Computed values

Crystal & System & Method & Remark & lg θ$_{eq}$ for molecular adsorption at 250 °C, with no reactions considered \\
\hline
bare Co(0001) & tricarbonyl(trimethylenemethane)ruthenium adsorbed on a full inhibitor layer of trimethoxy(propyl)silane (bound by Si(nPr)(OMe)3 → SiC6H15O3* + ½ H2; 1.4 per nm²), 1.47 nm² cell, gas at 10 Pa & transition-state theory on r2SCAN+rVV10 & not checked against measurements; it binds more strongly between the inhibitors; with estimated vibrations & -9.3 \\